First-principles data

1. non-crystalline Al2O3 layer over a non-crystalline SiO2 underlayer, Al atom (bonded to 4 O at 1.75 to 1.80 Å; 2.4 Å from the defect's centre; 4.2 Å into the amorphous Al2O3 from the interface) at an O vacancy (charge +2; 4.4 Å into the amorphous Al2O3 from the interface) in a stack: HSE06 ΔSCF (remark: atoms' shifts narrowly missed their lab check; one small model of the interface; includes a wider rearrangement of the stack; the frozen core made Al's shifts 12% off in test molecules; not converged with the cell's size) core-level Al 2p binding-energy shift (relative to the mean line inside the amorphous Al2O3 without the defect) 1.53 eV
2. alpha-Al2O3 (space group R-3c), S on O's site, charge 0, atom: Al with 5 O at 1.80 to 2.07 Å and 1 S at 2.10 Å, 2.1 Å from the defect: PBEsol ΔSCF on r2SCAN geometries (remark: such values missed their lab check, which had only other elements) core-level Al 2p binding-energy shift (relative to the perfect crystal) -0.48 eV
3. GaInO4Zn (space group P2/m), Al replacing Zn complexed with an O interstitial, Ga and Zn ordered in rows, charge +1, on the O site with 2 Ga at 1.89 to 1.90 Å and 2 Zn at 1.99 to 2.34 Å, atom: Al with 5 O at 1.81 to 1.91 Å, part of the defect: HSE06 ΔSCF on r2SCAN geometries (remark: such values missed their lab check, which had only other elements) core-level Al 2p binding-energy shift (relative to Al on Ga's site at charge 0) 0.41 eV
4. AlN, vacant N site, charge +3, atom: Al with 3 N at 1.80 to 1.81 Å, 2.3 Å from the defect: r2SCAN ΔSCF (remark: such values missed their lab check, which had only other elements) core-level Al 2p binding-energy shift (relative to the perfect crystal) 2.12 eV, initial-state part of the Al 2p shift (relative to the perfect crystal) 2.12 eV, final-state (screening) part of the Al 2p shift (relative to the perfect crystal) 0.00 eV
5. ordered Hf0.5Zr0.5O2 (space group Pc), Al replacing Zr complexed with Al replacing Zr, polar orthorhombic phase, Hf and Zr in alternate (001) planes, charge -2, atom: Al with 6 O at 1.85 to 2.20 Å, part of the defect: PBEsol ΔSCF on r2SCAN geometries (remark: such values missed their lab check, which had only other elements) core-level Al 2p binding-energy shift (relative to Al on Hf's site at charge -1) -0.47 eV
6. Al2O3/Al0.25Ga0.75N(0001) stack, Al atom (bonded to 3 N at 1.88 to 1.91 Å; 1.9 Å from the defect's centre; 6.0 Å into the Al0.25Ga0.75N from the interface at the Ga face (0001) of Al0.25Ga0.75N) at an N vacancy (charge 0; spin moment 1 μB; 6.1 Å into the Al0.25Ga0.75N from the interface at the N face (000-1) of Al0.25Ga0.75N) in a stack: PBEsol ΔSCF on HSE06 geometries (remark: atoms' shifts narrowly missed their lab check; one small model of the interface; the glass has partly ordered; the mean of any spin-split line; includes a move of the unpaired electrons, which photoemission may not show; the frozen core made Al's shifts 12% off in test molecules) core-level Al 2p binding-energy shift (relative to the mean line inside the Al0.25Ga0.75N without the defect) 0.15 eV
7. non-crystalline Al2O3 layer over a non-crystalline InGaZnO4 underlayer, Al atom (bonded to 3 O at 1.75 to 1.78 Å and 1 N at 1.83 Å; bonded to the added N; 0.5 Å into the amorphous Al2O3 from the interface) at an O vacancy with added N (charge 0; spin moment 1 μB; 0.6 Å into the amorphous InGaZnO4 from the interface) in a stack: r2SCAN ΔSCF on HSE06 geometries (remark: atoms' shifts narrowly missed their lab check; one small model of the interface; the mean of any spin-split line; the frozen core made Al's shifts 12% off in test molecules) core-level Al 2p binding-energy shift (relative to the mean line inside the amorphous Al2O3 without the defect) -0.46 eV
8. AlAs, vacant As site, charge +1, atom: Al with 3 As at 2.46 Å, 2.4 Å from the defect: r2SCAN ΔSCF (remark: such values missed their lab check, which had only other elements) core-level Al 2p binding-energy shift (relative to the perfect crystal) 0.42 eV, initial-state part of the Al 2p shift (relative to the perfect crystal) 0.79 eV, final-state (screening) part of the Al 2p shift (relative to the perfect crystal) -0.37 eV
9. non-crystalline Al2O3 layer over a non-crystalline InGaZn4O7 underlayer, Al atom (bonded to 5 O at 1.82 to 1.97 Å; 2.6 Å from the defect's centre; 1.9 Å into the amorphous Al2O3 from the interface) at interstitial H (charge +1; 1.1 Å into the amorphous Al2O3 from the interface) in a stack: r2SCAN ΔSCF on HSE06 geometries (remark: atoms' shifts narrowly missed their lab check; one small model of the interface; the frozen core made Al's shifts 12% off in test molecules) core-level Al 2p binding-energy shift (relative to the same atom without the defect) 0.85 eV
10. diamond-cubic Ge (space group Fd-3m), Al on Ge's site next to N on Ge's site, at the measured lattice, charge -2, atom: Al with 1 N at 1.87 Å and 3 Ge at 2.49 to 2.54 Å, part of the defect: r2SCAN ΔSCF (remark: such values missed their lab check, which had only other elements; one k-point can split like atoms by about 0.3 eV) core-level Al 2p binding-energy shift (relative to Al on Ge's site at charge -1) 0.57 eV, initial-state part of the Al 2p shift (relative to Al on Ge's site at charge -1) 0.43 eV, final-state (screening) part of the Al 2p shift (relative to Al on Ge's site at charge -1) 0.14 eV
11. amorphous HfO2 film with Ti3AlC(001) top and bottom electrodes, Al atom (bonded to 1 O at 1.83 Å and 6 Ti at 2.71 to 3.16 Å; in the electrode's outer plane) in a stack: PBEsol ΔSCF on r2SCAN geometries (remark: atoms' shifts narrowly missed their lab check; one small model of the interface; the stack's own moments are left out; the frozen core made Al's shifts 12% off in test molecules) core-level Al 2p binding-energy shift (relative to the mean line inside the electrode) 0.47 eV, initial-state part of the Al 2p shift (relative to the mean line inside the electrode) 0.37 eV, final-state (screening) part of the Al 2p shift (relative to the mean line inside the electrode) 0.10 eV
12. β-phase Ga2O3(-201) with an amorphous Al2O3 overlayer, Al atom (bonded to 3 O at 1.79 to 1.86 Å and 1 Al at 2.63 Å; 1.6 Å from the defect's centre; 4.7 Å into the amorphous Al2O3 from the interface) at an O vacancy (charge 0; 5.4 Å into the amorphous Al2O3 from the interface) in a stack: HSE06 ΔSCF (remark: atoms' shifts narrowly missed their lab check; one small model of the interface; the glass has partly ordered; the frozen core made Al's shifts 12% off in test molecules) core-level Al 2p binding-energy shift (relative to the same atom without the defect) -1.29 eV
13. rhombohedral AlLaO3 (space group R-3c), vacant La site complexed with a vacant O site, charge -1, atom: Al with 5 O at 1.78 to 1.88 Å, 2.1 Å from the defect: HSE06 ΔSCF on r2SCAN geometries (remark: such values missed their lab check, which had only other elements) core-level Al 2p binding-energy shift (relative to the perfect crystal) 0.04 eV
14. amorphous Al2O3 on SnO(001), Al atom (bonded to 4 O at 1.75 to 1.88 Å and 1 Sn at 2.97 Å; 0.8 Å into the amorphous Al2O3 from the interface) in a stack: HSE06 ΔSCF on HSE06+D3(BJ) geometries (remark: atoms' shifts narrowly missed their lab check; one small model of the interface; the frozen core made Al's shifts 12% off in test molecules) core-level Al 2p binding-energy shift (relative to the mean line inside the amorphous Al2O3) -0.84 eV
15. β-Ga2O3, Al replacing Ga complexed with an O interstitial, charge -2, on the Ga site with 6 O at 1.94 to 2.08 Å, atom: Al with 6 O at 1.76 to 1.98 Å, part of the defect: r2SCAN ΔSCF (remark: such values missed their lab check, which had only other elements) core-level Al 2p binding-energy shift (relative to Al on Ga's site at charge 0) -1.08 eV, initial-state part of the Al 2p shift (relative to Al on Ga's site at charge 0) -1.08 eV, final-state (screening) part of the Al 2p shift (relative to Al on Ga's site at charge 0) 0.00 eV
16. amorphous HfO2 on amorphous Al2O3, Al atom (bonded to 3 O at 1.81 to 1.86 Å and 1 Hf at 2.99 Å; 1.6 Å from the defect's centre; 0.2 Å into the amorphous HfO2 from the interface) at an O vacancy (charge -1; spin moment 1 μB; 1.7 Å into the amorphous HfO2 from the interface) in a stack: r2SCAN ΔSCF on HSE06 geometries (remark: atoms' shifts narrowly missed their lab check; one small model of the interface; the mean of any spin-split line; includes a wider rearrangement of the stack; the frozen core made Al's shifts 12% off in test molecules) core-level Al 2p binding-energy shift (relative to the same atom without the defect) -1.87 eV
17. GaN, Al replacing Ga complexed with a vacant Ga site, charge -3, atom: Al with 4 N at 1.79 to 1.93 Å, part of the defect: HSE06 ΔSCF on r2SCAN geometries (remark: such values missed their lab check, which had only other elements) core-level Al 2p binding-energy shift (relative to Al on Ga's site at charge 0) -1.55 eV
18. amorphous Al2O3 film with TiN(001) top and bottom electrodes, Al atom (bonded to 5 O at 1.76 to 2.13 Å; 4.0 Å into the amorphous Al2O3 from the electrode's outer plane) in a stack: r2SCAN ΔSCF (remark: atoms' shifts narrowly missed their lab check; one small model of the interface; the stack has a lower, rebuilt form; the shift's zero is unsure by a few tenths of an eV; the frozen core made Al's shifts 12% off in test molecules) core-level Al 2p binding-energy shift (relative to the mean line 3 to 5.5 Å from the metal in the amorphous Al2O3) -0.10 eV
19. Al2O3/Si(001), Al atom (bonded to 5 O at 1.79 to 1.98 Å; 7.0 Å into the amorphous Al2O3 from the interface) in a stack: r2SCAN ΔSCF on HSE06 geometries (remark: atoms' shifts narrowly missed their lab check; one small model of the interface; the frozen core made Al's shifts 12% off in test molecules) core-level Al 2p binding-energy shift (relative to the mean line inside the amorphous Al2O3) 0.41 eV
20. Al2O3 on SiO2/Si(001), Al atom (bonded to 5 O at 1.73 to 2.13 Å; 0.2 Å into the amorphous SiO2 from the SiO2/Al2O3 interface nearest the channel's lower face) in a stack: HSE06 ΔSCF (remark: atoms' shifts narrowly missed their lab check; one small model of the interface; the frozen core made Al's shifts 12% off in test molecules; includes this model's interface dipole) core-level Al 2p binding-energy shift (relative to the mean line inside the amorphous Al2O3) 0.12 eV
21. Si3N4/Al0.25Ga0.75N structure with polar interfaces, Al atom (bonded to 3 N at 1.92 to 1.93 Å; 0.0 Å from the defect's centre; 0.7 Å into the Al0.25Ga0.75N from the interface at the metal face (0001) of Al0.25Ga0.75N) at an Al dangling bond (backed by three N) (charge 0; spin moment 1 μB; 0.7 Å into the Al0.25Ga0.75N from the interface at the metal face (0001) of Al0.25Ga0.75N) in a stack: r2SCAN ΔSCF on HSE06 geometries (remark: atoms' shifts narrowly missed their lab check; one small model of the interface; the mean of any spin-split line; the frozen core made Al's shifts 12% off in test molecules) core-level Al 2p binding-energy shift (relative to the same atom without the defect) 0.10 eV
22. W(110)/amorphous Al2O3/W(110) with an excess of 6.2 O atoms nm⁻², added Al atom (bonded to 1 O at 1.95 Å and 8 W at 2.65 to 3.18 Å; in the electrode's outer plane) at Al on W's site (in the electrode's outer plane) in a stack: LAK ΔSCF on r2SCAN geometries (remark: atoms' shifts narrowly missed their lab check; one small model of the interface; the stack has a lower, rebuilt form; includes a wider rearrangement of the stack; the shift's zero is unsure by a few tenths of an eV; the frozen core made Al's shifts 12% off in test molecules) core-level Al 2p binding-energy shift (relative to the mean line 3 to 5.5 Å from the metal in the amorphous Al2O3 without the defect) -2.76 eV
23. amorphous Al2O3 on monolayer MoS2, Al atom (bonded to 1 F at 1.66 Å and 3 O at 1.74 to 1.81 Å; bonded to the added F; 1.9 Å into the amorphous Al2O3 from the interface) at an O dangling bond (backed by one Al) with F in place of the O (charge 0; 0.8 Å into the amorphous Al2O3 from the interface) in a stack: PBEsol ΔSCF on HSE06+D3(BJ) geometries (remark: atoms' shifts narrowly missed their lab check; one small model of the interface; the frozen core made Al's shifts 12% off in test molecules) core-level Al 2p binding-energy shift (relative to the same atom without the defect) 0.21 eV, initial-state part of the Al 2p shift (relative to the same atom without the defect) 0.09 eV, final-state (screening) part of the Al 2p shift (relative to the same atom without the defect) 0.12 eV
24. Al2O3 on GaN(0001), Al atom (bonded to 5 O at 1.78 to 2.00 Å; 3.6 Å into the amorphous Al2O3 from the interface at the N face (000-1) of GaN) in a stack: r2SCAN ΔSCF on HSE06 geometries (remark: atoms' shifts narrowly missed their lab check; one small model of the interface; the glass has partly ordered; the frozen core made Al's shifts 12% off in test molecules) core-level Al 2p binding-energy shift (relative to the mean line inside the amorphous Al2O3) -0.22 eV
25. cubic diamond (C), Al at a substitutional site complexed with N at a substitutional site, charge 0, atom: Al with 1 N at 1.76 Å and 3 C at 1.76 Å, part of the defect: HSE06 ΔSCF on r2SCAN geometries (remark: such values missed their lab check, which had only other elements) core-level Al 2p binding-energy shift (relative to Al on C's site at charge -1) 1.85 eV
26. amorphous Al2O3 between Mo(110) electrodes with 6.2 more O per nm², Al atom (bonded to 6 O at 1.87 to 2.09 Å; bonded to the added O; 3.3 Å into the amorphous Al2O3 from the electrode's outer plane) at interstitial O (3.5 Å into the amorphous Al2O3 from the electrode's outer plane) in a stack: LAK ΔSCF on r2SCAN geometries (remark: atoms' shifts narrowly missed their lab check; one small model of the interface; the stack has a lower, rebuilt form; includes a wider rearrangement of the stack; the shift's zero is unsure by a few tenths of an eV; the frozen core made Al's shifts 12% off in test molecules) core-level Al 2p binding-energy shift (relative to the mean line 3 to 5.5 Å from the metal in the amorphous Al2O3 without the defect) -0.20 eV
27. Al2O3-covered, indium-terminated InP(001), Al atom (bonded to 5 O at 1.80 to 1.91 Å; 5.5 Å into the amorphous Al2O3 from the interface) in a stack: PBEsol ΔSCF on HSE06 geometries (remark: atoms' shifts narrowly missed their lab check; one small model of the interface; the frozen core made Al's shifts 12% off in test molecules) core-level Al 2p binding-energy shift (relative to the mean line inside the amorphous Al2O3) 0.00 eV, initial-state part of the Al 2p shift (relative to the mean line inside the amorphous Al2O3) -0.05 eV, final-state (screening) part of the Al 2p shift (relative to the mean line inside the amorphous Al2O3) 0.05 eV
28. rutile GeO2, Al replacing Ge complexed with a vacant O site, charge +1, atom: Al with 5 O at 1.76 to 1.88 Å, part of the defect: PBEsol ΔSCF on r2SCAN geometries (remark: such values missed their lab check, which had only other elements) core-level Al 2p binding-energy shift (relative to Al on Ge's site at charge -1) 1.00 eV
29. Al2O3-covered, indium-terminated InAs(001), Al atom (bonded to 4 O at 1.75 to 1.77 Å; 1.9 Å into the amorphous Al2O3 from the interface) in a stack: HSE06 ΔSCF (remark: atoms' shifts narrowly missed their lab check; one small model of the interface; the frozen core made Al's shifts 12% off in test molecules) core-level Al 2p binding-energy shift (relative to the mean line inside the amorphous Al2O3) -0.74 eV
30. Al2O3/4H-SiC(0001) stack, Al atom (bonded to 4 O at 1.81 to 2.27 Å, 2 C at 2.12 to 2.33 Å and 1 Si at 2.49 Å; 2.3 Å from the defect's centre; 0.8 Å into the amorphous Al2O3 from the interface at the C face (000-1) of 4H-SiC) at a C dangling bond (backed by three Si) (charge -1; 0.9 Å into the 4H-SiC from the interface at the C face (000-1) of 4H-SiC) in a stack: r2SCAN ΔSCF on HSE06 geometries (remark: atoms' shifts narrowly missed their lab check; one small model of the interface; the frozen core made Al's shifts 12% off in test molecules) core-level Al 2p binding-energy shift (relative to the same atom without the defect) -0.81 eV
31. amorphous Al2O3 on amorphous InGa3Zn2O8, Al atom (bonded to 5 O at 1.80 to 1.97 Å; 0.1 Å into the amorphous Al2O3 from the interface) in a stack: r2SCAN ΔSCF on HSE06 geometries (remark: atoms' shifts narrowly missed their lab check; one small model of the interface; the frozen core made Al's shifts 12% off in test molecules) core-level Al 2p binding-energy shift (relative to the mean line inside the amorphous Al2O3) 0.28 eV
32. pseudomorphic Al0.25Ga0.75N/GaN(0001), Al atom (bonded to 3 N at 1.85 Å; 2.1 Å from the defect's centre; 1.2 Å into the Al0.25Ga0.75N from the interface at the N face (000-1) of GaN) at an N vacancy (charge +1; 0.9 Å into the GaN from the interface at the N face (000-1) of GaN) in a stack: HSE06 ΔSCF (remark: atoms' shifts narrowly missed their lab check; one small model of the interface; the alloy is an ordered stand-in; the frozen core made Al's shifts 12% off in test molecules) core-level Al 2p binding-energy shift (relative to the mean line inside the Al0.25Ga0.75N without the defect) 0.86 eV